First-principles data

dissociative ionization of gas-phase TaCl$_{4}$Br by electron impact to give TaCl$_{4}$⁺ + Br + 2e⁻ | CCSD(T)//ωB97X-D3(BJ) (remark: not checked against measurements) | thermochemical onset at 0 K 10.05 eV
gas-phase dissociative electron attachment e⁻ + NbPhF4 → NbF4⁻ + Ph | ωB97M-V//ωB97X-D3(BJ) (remark: not checked against measurements) | thermochemical onset at 0 K 1.11 eV
gas-phase dissociative ionization e⁻ + ScCl2(OSiMe3) → ScCl(OSiMe3)⁺ (rearranged) + Cl + 2 e⁻ | r²SCAN-D4//ωB97X-D3(BJ) (remark: not checked against measurements) | thermochemical onset at 0 K 11.23 eV
gas-phase dissociative electron attachment e⁻ + Se(NEt2)(OH) → Se(NEt2) + OH⁻ | r²SCAN-D4//ωB97X-D3(BJ) (remark: not checked against measurements) | thermochemical onset at 0 K 0.83 eV
the gas-phase dissociative ionization e⁻ + Zr(OMe)3(OSiMe3) → Zr(OMe)3 + OSiMe3⁺ (rearranged) + 2 e⁻ | PBE0-D3(BJ)//ωB97X-D3(BJ) (remark: not checked against measurements) | thermochemical onset at 0 K 11.55 eV
the gas-phase ion-pair formation e⁻ + La(OH)(OEt)2 → La(OH)(OEt)⁺ + OEt⁻ + e⁻ | B2GP-PLYP-D3(BJ)//ωB97X-D3(BJ) (remark: not checked against measurements) | thermochemical onset at 0 K 7.87 eV
the gas-phase dissociative electron attachment e⁻ + BH(iPr)2 → B(iPr)2⁻ + H | ωB97M-V//ωB97X-D3(BJ) (remark: not checked against measurements) | thermochemical onset at 0 K 4.19 eV
the gas-phase ion-pair formation e⁻ + PhCF3 → C7H5F2⁺ (SMILES F[C](F)c1ccccc1) + F⁻ + e⁻, parent molecule: trifluoromethylbenzene | CCSD(T)//ωB97X-D3(BJ) (remark: not checked against measurements) | thermochemical onset at 0 K 8.71 eV
reaction WFCl$_{5}$(g) + e⁻ → WFCl$_{4}$⁻(g) + Cl(g) | CCSD(T)//ωB97X-D3(BJ) (remark: not checked against measurements; a large triples correction) | thermochemical onset at 0 K -1.11 eV
gas-phase ion-pair formation e⁻ + Si(GeH3)(NMe2)3 → Si(NMe2)3⁺ + GeH3⁻ + e⁻ | B2GP-PLYP-D3(BJ)//ωB97X-D3(BJ) (remark: not checked against measurements) | thermochemical onset at 0 K 6.54 eV
gas-phase DEA to Ge(allyl)Cl$_{3}$ giving GeCl$_{3}$⁻ + allyl | CCSD(T)//ωB97X-D3(BJ) (remark: not checked against measurements) | thermochemical onset at 0 K -1.04 eV
the gas-phase dissociative ionization e⁻ + Ge(OH)(iPr-amd) → Ge(OH) + iPr-amd⁺ (rearranged) + 2 e⁻, iPr-amd: N,N'-diisopropylacetamidinato | B2GP-PLYP-D3(BJ)//ωB97X-D3(BJ) (remark: not checked against measurements) | thermochemical onset at 0 K 9.31 eV
the gas-phase dissociative ionization e⁻ + SeMe(OtBu) → SeMe + OtBu⁺ (rearranged) + 2 e⁻ | CCSD(T)//ωB97X-D3(BJ) (remark: not checked against measurements) | thermochemical onset at 0 K 8.31 eV
gas-phase EI fragmentation pathway Mn(CF3)(CO)5 + e⁻ → [Mn(CO)5]⁺ + CF3 + 2e⁻ | PBE0-D3(BJ)//ωB97X-D3(BJ) (remark: not checked against measurements) | thermochemical onset at 0 K 9.75 eV
the gas-phase dissociative electron attachment e⁻ + SeCl(NiPr2) → SeCl⁻ + NiPr2 | PBE0-D3(BJ)//ωB97X-D3(BJ) (remark: not checked against measurements) | thermochemical onset at 0 K -0.05 eV
the gas-phase dissociative ionization e⁻ + Zr(NMe2)3(OSiH3) → Zr(NMe2)2(OSiH3)⁺ + NMe2 + 2 e⁻ | r²SCAN-D4//ωB97X-D3(BJ) (remark: not checked against measurements) | thermochemical onset at 0 K 9.14 eV
gas-phase dissociative ionization e⁻ + Sb(NMe2)2 → Sb(NMe2) + NMe2⁺ (rearranged) + 2 e⁻ | B2GP-PLYP-D3(BJ)//ωB97X-D3(BJ) (remark: not checked against measurements; a ground state's spin is unsure) | thermochemical onset at 0 K 7.82 eV
gas-phase dissociative electron attachment e⁻ + Fe(CO)4(NMe3) → Fe(CO)3(NMe3)⁻ + CO | B2GP-PLYP-D3(BJ)//ωB97X-D3(BJ) (remark: not checked against measurements; the double hybrid and the other functionals disagree) | thermochemical onset at 0 K 2.72 eV
the gas-phase dissociative electron attachment e⁻ + AlMe3(NMe3) → AlMe2(NMe3)⁻ + CH3 | CCSD(T)//ωB97X-D3(BJ) (remark: not checked against measurements) | thermochemical onset at 0 K 3.53 eV
gas-phase dissociative ionization e⁻ + Cu(OH)(iPr-amd) → Cu(OH)⁺ + iPr-amd + 2 e⁻, iPr-amd: N,N'-diisopropylacetamidinato | B2GP-PLYP-D3(BJ)//ωB97X-D3(BJ) (remark: not checked against measurements) | thermochemical onset at 0 K 11.80 eV
gas-phase ion-pair formation e⁻ + MnCp(CO)(NCMe) → MnCp(CO)⁻ + MeCN⁺ + e⁻, NCMe: acetonitrile | r²SCAN-D4//ωB97X-D3(BJ) (remark: not checked against measurements; a ground state's spin is unsure) | thermochemical onset at 0 K 11.84 eV
reaction RhCl(CO)$_{3}$(g) + e⁻ → Rh(CO)$_{3}$⁻(g) + Cl(g) | CCSD(T)//ωB97X-D3(BJ) (remark: not checked against measurements) | thermochemical onset at 0 K 1.32 eV
gas-phase dissociative electron attachment e⁻ + Pt(CO)3(PMe3) → Pt(CO)2(PMe3)⁻ + CO | ωB97M-V//ωB97X-D3(BJ) (remark: not checked against measurements) | thermochemical onset at 0 K 0.27 eV
gas-phase ion-pair formation e⁻ + AsMe2(SiMe3) → AsMe(SiMe3)⁺ (rearranged) + CH3⁻ + e⁻ | CCSD(T)//ωB97X-D3(BJ) (remark: not checked against measurements) | thermochemical onset at 0 K 9.93 eV
gas-phase dissociative ionization e⁻ + As(NH2)(OtBu)2 → As(OtBu)2 + NH2⁺ + 2 e⁻ | B2GP-PLYP-D3(BJ)//ωB97X-D3(BJ) (remark: not checked against measurements) | thermochemical onset at 0 K 14.12 eV
gas-phase dissociative ionization e⁻ + RuCp2 → RuCp⁺ + Cp + 2 e⁻ | CCSD(T)//ωB97X-D3(BJ) (remark: not checked against measurements) | thermochemical onset at 0 K 11.92 eV
gas-phase dissociative ionization e⁻ + Mo(NtBu)Me → MoMe⁺ + NtBu + 2 e⁻ | CCSD(T)//ωB97X-D3(BJ) (remark: not checked against measurements; a large triples correction) | thermochemical onset at 0 K 11.83 eV
gas-phase dissociative electron attachment e⁻ + NbCl4(SMe) → NbCl3(SMe)⁻ + Cl | CCSD(T)//ωB97X-D3(BJ) (remark: not checked against measurements; some of this molecule's thresholds have a large triples correction) | thermochemical onset at 0 K 0.85 eV
gas-phase ion-pair formation e⁻ + MoCl5(SMe) → MoCl5⁻ + SMe⁺ (rearranged) + e⁻ | PBE0-D3(BJ)//ωB97X-D3(BJ) (remark: not checked against measurements) | thermochemical onset at 0 K 4.76 eV
gas-phase dissociative ionization e⁻ + Pd(allyl)2 → Pd(allyl) + allyl⁺ + 2 e⁻ | CCSD(T)//ωB97X-D3(BJ) (remark: not checked against measurements) | thermochemical onset at 0 K 11.35 eV
electron-induced cleavage of a free ZrF$_{4}$(PH$_{3}$) molecule into neutral ZrF$_{4}$, the PH$_{3}$⁺ fragment ion and 2 outgoing electrons | CCSD(T)//ωB97X-D3(BJ) (remark: not checked against measurements) | thermochemical onset at 0 K 10.20 eV
the gas-phase ion-pair formation e⁻ + LaH(OiPr)2 → LaH(OiPr)⁺ + OiPr⁻ + e⁻ | PBE0-D3(BJ)//ωB97X-D3(BJ) (remark: not checked against measurements) | thermochemical onset at 0 K 8.11 eV